DFT results

Formula	System	Theory	Remark	Result
the transition state for diffusion of O into the Ru(0001) surface	the most weakly bound atom of an adsorbed layer of 10.5 O atoms/nm² (6 per cell), with the others left on the surface, between its most stable site on the surface and that up to 2.15 Å deep	rev-vdW-DF2	-	lower of the two O vibrational frequencies perpendicular to the path (host atoms fixed) 354 cm⁻¹; higher frequency of the two O modes orthogonal to the reaction coordinate in a rigid host 576 cm⁻¹
transition state of oxygen in-diffusion at the Co–Si-terminated CoSi(100) surface	the most weakly bound atom of an adsorbed layer of 10.3 O atoms/nm² (8 per cell), with the others left on the surface, between its most stable site up to 2.15 Å deep and that 2.15 to 4.3 Å deep	rev-vdW-DF2	-	lower of the two O vibrational frequencies perpendicular to the path (host atoms fixed) 470 cm⁻¹; higher frequency of the two O modes orthogonal to the reaction coordinate in a rigid host 760 cm⁻¹
interstitial oxygen just below the copper (100) surface	the most weakly bound atom of an adsorbed layer of 5.1 O atoms/nm² (3 per cell), with the others left on the surface, most stable site 2.15 to 4.3 Å deep	rev-vdW-DF2	-	ν_min(O) (lowest of 3 modes, fixed host) 341 cm⁻¹; ν_mid(O) (middle of 3 modes, fixed host) 400 cm⁻¹; O local vibrational mode (LVM) frequency, highest of three, host frozen 402 cm⁻¹
the transition state for diffusion of O into the Si/Ti-terminated Ti5Si3(0001) surface	the most weakly bound atom of an adsorbed layer of 10.4 O atoms/nm² (5 per cell), with the others left on the surface, between its most stable site on the surface and that up to 2.15 Å deep	rev-vdW-DF2	the saddle leads to a state with another adatom moved	lower of the two O vibrational frequencies perpendicular to the path (host atoms fixed) 497 cm⁻¹; higher frequency of the two O modes orthogonal to the reaction coordinate in a rigid host 764 cm⁻¹
O at a subsurface interstitial site of the Si/Ti-terminated TiSi(210) surface	axes b < c < a, the most weakly bound atom of an adsorbed layer of 5.1 O atoms/nm² (5 per cell), with the others left on the surface, most stable site 2.15 to 4.3 Å deep	rev-vdW-DF2	-	ν_min(O) (lowest of 3 modes, fixed host) 324 cm⁻¹; ν_mid(O) (middle of 3 modes, fixed host) 357 cm⁻¹; O local vibrational mode (LVM) frequency, highest of three, host frozen 542 cm⁻¹